Simulation summary

The reaction Si-H* + TiBr4 → Si-TiBr3* + HBr on Si(100)-2×1:H, with a single H on every dimer atom (lateral cell area 1.18 nm², under 10 Pa of gas) was studied in transition-state theory on optB88-vdW//r2SCAN+rVV10 (remark: r2SCAN+rVV10 missed its lab check on sticking probabilities; with estimated vibrations), where its lg(r$_{net}$ / s⁻¹) per site, competing pathways excluded, T = 150 °C equals -14.5, its lg(r$_{net}$ / s⁻¹) per site, competing pathways excluded, T = 250 °C equals -11.8, its lg(r$_{net}$ / s⁻¹) per site, competing pathways excluded, T = 350 °C equals -10.0 and its lg(r$_{net}$ / s⁻¹) per site, competing pathways excluded, T = 450 °C equals -8.7.
Within BEEF-vdW on rev-vdW-DF2 geometries, an ordered monolayer of the phosphonic acid C12H27O3P (R-PO(OH)2 → RPO3H* + H*, R = dodecyl, H* on a surface anion) on bare wurtzite ZnO(10-10) (remark: not checked against measurements; a small difference, which magnifies errors; at one density or more, protons moved, so the layer isn't quite the equation's product) is found to have an incremental reaction energy per added molecule (2.39 → 2.98 nm⁻², negative if exothermic) of -2.8 eV.
the reaction SiF4* → SiF3* + F* on Mo(321) was studied in rev-vdW-DF2 (remark: the saddle is mainly another motion than the bond's breaking), where its F-Si separation at the saddle point for the dissociating bond equals 1.62 Å, its TS imaginary mode frequency with a frozen slab (absolute value) equals 84 cm^-1, its net adsorbate charge at the transition state from Bader analysis equals -0.31 e and its ZPE correction to E$_{a}$,fwd equals -0.03 eV.
A C atom (bonded to 3 H and N; one of 8 alike) of intact adsorbed Zr(NMe2)4 on pristine Ru(0001) (at a coverage of 0.99/nm²) was studied in PBEsol ΔSCF on r2SCAN+rVV10 geometries (remark: not checked against measurements), where its C 1s CLS vs. C bonded to 3 H and N in gaseous tetrakis(dimethylamido)zirconium(IV), aligned to the vacuum level by adding the adsorbate-free slab's work function equals -0.41 eV.